DFT results

- Ti₈Mn₄BeOs₃ (#221): PET-OMat-S (machine-learned potential) volume 13.9 Å³/atom
- ordered In₀.₇₅Ga₀.₂₅Se (#6): PBE+D3 computed smallest direct gap 0.330 eV
- GaAlO₃(010) surface (#9), 8.4-Å-thick slab: GGA-PBEsol ionization energy 7.17 eV
- Ti₂CS(112̄0) surface (#194), 6.3-Å-thick slab: GGA-PBEsol mean distance to the nearest neighbour 2.140 Å, distance between the film's outermost nuclei 5.428 Å, shortest distance between two atoms 2.042 Å